Calculated properties

AuAg5Pd2Hf4 (space group I4mm, #107) by r2SCAN → ρ_calc 12.88 g/cm^3, ⟨d_NN⟩ 2.826 Å, lattice parameter a 4.945 Å, c-axis length 17.54 Å, average distance from Au to its 10 nearest neighbors 2.897 Å, average distance from Ag to its 10 nearest neighbors 2.891 Å
Ga3Co4Mg (space group R-3m, #166) by PBEsol → electronic DOS in a window of about ±0.2 eV centered on the Fermi energy 0.334 states/eV per atom, modulus of rigidity (Hill average) 98.39 GPa, VRH-averaged elastic modulus E 248.7 GPa, elastic stiffness c11 323.5 GPa, elastic stiffness c12 112.9 GPa, elastic stiffness c13 90.85 GPa
(11-20) AlNbTiN surface (space group P-6m2, #187), 6.0 Å film by HSE06 → E_vac − E_F 3.4 eV
HfZr5MnZn5 (space group Imm2) by r2SCAN → computed bandgap energy 0.0 eV
MnScF5 (space group C2/c, #15), neutral F vacancy (site 1 of 3), 28-atom cell, from the pure elements by LDA (remark: doubtful: it includes the strain energy of another functional's geometry) → energy of formation 6.7 eV
ordered Mg0.5Cd0.5S0.5Te0.5 (space group I212121, #24), As incorporated on the S sublattice, 1 in 8 by r2SCAN → substitutional energy 2.6 eV
(11-20) PdPtLa2 surface (space group R-3m, #166), 8.4 Å film by HISS → E_vac − E_F 3.3 eV
BeCd2Mg3S3Te3 (space group Cm, #8) by PET-OMat-S+D3(BJ) (machine-learned potential) → B_0 48 GPa
CoMn2Ge (space group P4/mmm, #123) by PBEsol+DMFT → long-time d-shell moment in the paramagnet (maximum over sites) 2.459 μ_B, max. d-shell μ_inst 2.919 μ_B
Ag3Pt2La (space group P6/mmm, #191), Sr incorporated on the La sublattice, 1 in 6 by r2SCAN → substitutional energy 0.8 eV
ordered Zr0.5Ti0.5SSe (space group P2/m, #10) by HSE06+D3(BJ) → computed lowest direct band-gap energy E_dir 0.711 eV
NiPt6Co2 (space group Fmmm, #69) by PBEsol → electronic DOS in a window of about ±0.2 eV centered on the Fermi energy 0.960 states/eV per atom, spin polarization near the Fermi level -44.81 %, modulus of rigidity (Hill average) 113.1 GPa, VRH-averaged elastic modulus E 297.0 GPa, maximum atom-resolved spin moment 2.028 μ_B, Poisson's ratio (Voigt–Reuss–Hill average) 0.313
Al4TaTi (space group Cmcm, #63), Sc incorporated on the Ti sublattice, 1 in 6 by TM (remark: doubtful: it includes the strain energy of another functional's geometry) → substitutional energy 0.0 eV
(110) InAgAu surface (space group I4mm, #107), 9.0 Å film by OFR2 (remark: doubtful: it includes the strain energy of another functional's geometry) → surface energy γ 0.6 J m-2
(11-20) ScKS2 surface (space group R-3m, #166), 5.7 Å film by LDA → electron affinity (EA) 3.1 eV
Sc2Pd (space group Fd-3m), Co substituting for Pd, 1 in 8 by PBEsol → substitutional energy 1.2 eV
(110) AgPd2Ca3 surface (space group P4/mmm, #123), 5.0 Å film by r2SCAN → E_vac − E_F 2.6 eV
CoRuScP2 (space group I-4m2, #119) by PBEsol → electronic DOS in a window of about ±0.2 eV centered on the Fermi energy 0.440 states/eV per atom, modulus of rigidity (Hill average) 99.59 GPa, VRH-averaged elastic modulus E 256.1 GPa, elastic stiffness c11 328.8 GPa, elastic stiffness c12 133.2 GPa, elastic stiffness c13 129.7 GPa
AlZn2AgLa4 (space group R-3m, #166), Si incorporated on the Al sublattice, 1 in 4 by PET-OMat-S (machine-learned potential) → substitutional energy -0.5 eV
NiTi3 (space group Pm-3n, #223), Hf incorporated on the Ti sublattice, 1 in 24 by PBEsol → substitutional energy 0.3 eV
ordered RhIn0.2Al0.8 (space group P4/mmm, #123), Zn incorporated on the Al sublattice (site 1 of 2), 1 in 16 by PET-OMat-S (machine-learned potential) → substitutional energy 1.1 eV
Hf4C2AsTe (space group P-6m2, #187), Ti incorporated on the Hf sublattice (site 1 of 2), 1 in 16 by r2SCAN+SOC (remark: doubtful: it includes the strain energy of another functional's geometry) → substitutional energy 0.3 eV
Mn3Al2B2 (space group Cmmm), (100) surface, 7.1 Å film by r2SCAN → surface energy γ 2.3 J m-2
Sr2Ga3 (space group Fdd2), (100) surface, 10.4 Å film by PBEsol → computed bandgap energy 0.0 eV